Simulation summary

compound; space group; system; measured; theory; remark; magnetic moment per atom [μ_B/atom]
(010)-oriented orthorhombic CrMnAs₂ surface; Pmc2₁; film 18.2 angstroms in thickness; -; DFT (LDA); -; 0.92
L12 Ni₃Pt; Pm3̄m; -; saturation moment per atom = 0.415 μB (Cu3Au type, 0 K, ordered state); LAK; -; 0.76
(001)-oriented orthorhombic PdNi surface; Pmmn; film 21.6 angstroms in thickness; -; vdW-DF-cx; -; 0.53
(110)-oriented L10-ordered MnGa surface; -; film 15.3 angstroms in thickness; -; DFT-PBE; -; 1.36
(001)-oriented monoclinic KMnS₂ surface; C2/c; film 12.2 angstroms in thickness; -; RPBE+U; -; 1.00
Fe; -; thin (001)-oriented layer, t ≈ 13 Å, outermost Fe atoms replaced with Ta; -; DFT-PBE; -; 1.67
KTiS2; R-3m; -; -; DFT-PBE; -; 0.24
(001)-oriented orthorhombic Co₂NiCu₂ surface; Immm; film 6.2 angstroms in thickness; -; DFT (r2SCAN); -; 0.92
(110)-oriented B2 CoFe surface; Pm3̄m; film 5.9 angstroms in thickness; -; DFT (LDA); -; 2.21
(110)-oriented cubic Fe₃Si surface; Fm3̄m; film 7.9 angstroms in thickness; -; PW91; -; 1.48
TaFe; Pm-3m; -; -; DFT-PBEsol; -; 0.44
Ni; Fm-3m; -; saturation moment per atom = 0.6 μB (bulk value); revPBE; doubtful; 0.61
monoclinic CuCrBr₄; P2/m; nanosheet, 2-layer stack; -; vdW-DF2; -; 0.50
(100)-oriented monoclinic Fe₃Ni₂ surface; C2/m; film 11.3 angstroms in thickness; -; DFT-PBEsol; doubtful: the cells may differ in a second way, such as a distortion that only some of them made, so their differences needn't come from the stated change; 1.77
hexagonal FePtAs; P6̄2m; -; -; DFT-PBEsol; -; 0.93
pseudobrookite Fe₂TiO₅; -; -; -; DFT-PBE; not the ground state; 1.24
MnP; -; (100) film, about 8 Å thick, with Te for the outermost P; -; hybrid DFT (HSE06); -; 1.67
(010)-oriented orthorhombic CoNiF₄ surface; Cmmm; film 10.0 angstroms in thickness; -; DFT-PBE; -; 0.83
(112̄0)-oriented hexagonal Cr₃Te₂Se surface; P6̄m2; film 5.7 angstroms in thickness; -; DFT-PBEsol; -; 2.00
(110)-oriented L21 MnNi₂Sb surface; -; film 8.4 angstroms in thickness; -; WC; -; 1.04
monoclinic NiPS₄; C2/m; nanosheet, 2-layer stack; -; r²SCAN+rVV10; -; 0.17
Co; -; thin (101̄0)-oriented layer, ~11 Å thick; -; DFT-PBE; -; 1.67
cubic Co₄AlSiO₈; F4̄3m; -; -; DFT (r2SCAN); -; 0.93
(112̄0)-oriented NiAs-type CrTe surface; P6₃/mmc; film 4.0 angstroms in thickness; -; DFT-PBEsol; doubtful; 1.98